{"compound": "Al1 In3 N6 Sc2", "space_group": "Cmmm", "system": "using the Sc₂Ga₃AlN₆ cell parameters", "method": "HSE", "mean distance to the nearest neighbour [Å]": 2.073, "mean distance from the In site to its 6 nearest neighbours [Å]": 2.182}